First-principles data

a-InGaZnO$_{4}$ obtained at a quenching rate of 270 K ps⁻¹, O atom (bonded to 3 In and 1 Ga; 2.75 Å from the defect) at an O vacancy (charge 0; the missing O was bonded to 2 In and 2 Zn; nearest metals Zn at 1.7 Å, In at 1.9 Å, In at 2.1 Å, Zn at 2.6 Å and Zn at 3.2 Å) by r2SCAN meta-GGA (remark: such values missed their lab check; a learned potential made the glass) -> C_Q (e²qQ/h) of ¹⁷O -2.91 MHz, η (EFG) 0.04